[rev-vdW-DF2] In_Si defect in a free-standing WSi2N4 monolayer (remark: depends on the cell's size; not checked against measurements): formation energy when neutral (from solid In and diamond-structure Si) = 4.14 eV